Crystal & Symmetry & Method & Energy relative to the P4/mmm structure [meV/atom] \\
\hline
Ta$_3$Ru & Fm$\bar{3}$m, #225 & RPA@r2SCAN & 64.40 \\